Crystal  Space group  Functional  Bulk modulus B [GPa]
TiTa₂O₆  C2/m  r²SCAN+U  237
Nb₂Rh₃In  P4/mmm  DFT (r2SCAN)  209
YbPdF4  I4/mcm  DFT (r2SCAN)  105
Sn₄TeSe₃  Pm  r²SCAN+rVV10  39